Calculated properties

With r²SCAN, we obtain for Al$_3$In$_3$As$_2$N$_3$Sb in #8 (remark: doubtful: the cell and its end members may not have kept one structure) a ΔE$_{mix}$ vs. Cm In$_3$Al$_3$As$_5$Sb and Cm In$_3$Al$_3$N$_5$Sb of 166.0 meV atom⁻¹. With GGA-PBEsol, we obtain for In3Al3AsN4Sb in Cm (remark: doubtful: the cell and its end members may not have kept one structure) a ΔE$_{mix}$ vs. Cm In$_3$Al$_3$As$_5$Sb and Cm In$_3$Al$_3$N$_5$Sb of 60.10 meV atom⁻¹.